Calculated properties

r2SCAN+SOC run on Mg5In (space group R32), (10-10) surface, 9.5 Å film (remark: doubtful: it includes the strain energy of another functional's geometry) finished: surface energy per unit area = 0.7 J/m^2
MGGAC run on VGa₃O₇ (space group R3m, no. 160), Ga-site Ti (Ti_{Ga}), 1 of 9 replaced finished: total spin magnetic moment of the cell = 0.984 μ_B, largest atomic spin magnetic moment = 0.905 μ_B
PBEsol run on ZnTe (space group P6₃mc, no. 186), (101̄0) surface plane, thickness t = 11.1 Å finished: CBM depth below vacuum = 3.8 eV [experiment: ZnTe (zincblende, F-43m): electron affinity 3.53 eV]
r2SCAN+SOC run on W₄TaN₅ (space group P6̄m2, no. 187), neutral N vacancy (V_{N}) (site 3 of 3), 40-atom supercell finished: mean density of states in a window of roughly ±0.4 eV centred on E_F = 0.395 states/eV per atom
WC run on Ta₂ZrGe₆ (space group C222, no. 21) (remark: doubtful: it includes the strain energy of another functional's geometry) finished: ΔE_f = -0.4 eV atom⁻¹
PET-MAD-S 1.6 (machine-learned potential) run on VHf₄C₅ (space group I4/mmm, no. 139), (001) surface plane, thickness t = 11.2 Å finished: surface energy per unit area = 1.8 J/m^2
HSE06 run on beta-V₂Cu₃O₈ (remark: not the ground state) finished: computed energy separation between the highest filled and lowest empty states = 2.585 eV, largest atomic spin magnetic moment = 0.742 μ_B
MS0 run on Ag3O (space group P-31m), neutral Ag vacancy, 24-atom cell finished: mean density of states in a window of roughly ±0.4 eV centred on E_F = 0.329 states/eV per atom